Calculated properties

Compound & Symmetry & Functional & Electron effective mass m_n* (density of states) [m_0] & Conduction band effective density of states N_c at 300 K [per cm³] & E_CB2 − E_CB1 [eV] & Hole eff. mass [m_0] & Density of states effective mass of holes [m_0] & Valence-band effective DOS at 300 K [per cm³] \\
\hline
hexagonal FI₂La & P6₃/mmc, no. 194 & r2SCAN+rVV10 & 1.5 & 4.5e+19 & 0.00 & 1.7 & 2.7 & 1.1e+20 \\